HSE predicts that interstitial nitrogen in α-Al2O3 [R-3c, No. 167] (N↑ − N↓ equivalent to 0 μB at q = +3 and 1 μB at q = +2) (remark: the same atoms are lower as another defect; such energies were too low in their lab check) has a vertical PL energy, conduction band electron captured by the defect at q = +3 of 0.99 eV and a vertical optical ionization energy, hole to the valence band, initial charge state +3 of 7.13 eV.
r²SCAN on r²SCAN+rVV10 geometries gives a surface Hf atom (bonded to 5 O and N, and to F of the adsorbate; 1.1 Å below the adsorbate-free surface's top heavy atom; Hf-O 2.08 to 2.32 Å, Hf-N 2.23 Å, Hf-adsorbate F 1.97 Å) beside reacted ClF3 (split into ClF (with no bond to the surface) and 2 × F (on Hf)) on monoclinic HfO2(001) after amination, with bridge-bonded NH2 at 3.8 nm⁻² and bridge-bonded OH at 3.8 nm⁻² (adsorption density 0.95 nm⁻²) (remark: the surface is metastable, as it has a lower form; other products may be lower) a ground-state Bader charge of Hf of 2.68 e and a Bader charge on core-ionised Hf, counting the hole's positive charge of 2.83 e.
GGA-PBEsol predicts that Ti diffusion along the Σ13 (431)[-111] STGB in bcc Mo (remark: the same calculation in r2SCAN missed its lab check) has an E_segr vs the solute in its ground-state site in bulk Mo (<0 = bound) of -0.01 eV.
HSE gives P on Te's site next to a vacancy of Zn in ZnTe [F-43m] (in its lowest form at each charge) (remark: the pair may not be bound; not checked against measurements) a (-2/-3) charge transition level above the VBM at -1.5% hydrostatic volume change of 1.667 eV, a (-2/-3) charge transition level above the VBM at +1.5% hydrostatic volume change of 1.712 eV, an ε(-2/-3) − E_VBM at -2% (001) biaxial strain, lowest-energy orientation of 1.605 eV, an ε(-2/-3) − E_VBM at +2% (001) biaxial strain, lowest-energy orientation of 1.619 eV, a defect level E(-2/-3) − E_v in the most stable orientation, uniaxially stressed along [110] to -1% strain of 1.631 eV and a defect level E(-2/-3) − E_v in the most stable orientation, uniaxially stressed along [110] to +1% strain of 1.668 eV.